Formula, Space group, Case, Functional, Remark, Maximum atom-resolved spin moment [Bohr magnetons], experiment
γ-manganese(IV) oxide, "C2/m, no. 12", "(001) surface plane, d_slab = 15.0 Å", r2SCAN+rVV10, not the ground state, 2.682, -
tetragonal CoGaGe, "P4/nmm, no. 129", "(100) surface plane, d_slab = 3.9 Å", hybrid DFT (HSE06), doubtful, 1.720, -
γ-cupric molybdate, -, "point defect In_Cu (site 2 of 3), 1 out of 6", DFT (r2SCAN), -, 0.619, -
cubic Rb2AgFeF6, "Fm-3m, no. 225", "point defect Hg_Ag, 1 out of 4", mBEEF, not the ground state, 4.243, -
tetragonal MgMnTe2, "P-4m2, no. 115", -, DFT (r2SCAN), not the ground state, 4.334, -
ilmenite nickel titanium oxide, -, -, BEEF-vdW, not the ground state, 1.545, "ordered moment 2.25 μB (ilmenite, for Ni)"
trigonal TaCrN, "P31m, no. 157", "(10-10) surface plane, d_slab = 4.4 Å", DFT (r2SCAN), doubtful, 2.535, -
BN, F-43m, "Mn substituting for B, 1 in 27", PBEsol+SOC, "doubtful: differences from other cells or methods may come from unequal k-meshes, smearings or other settings", 3.238, -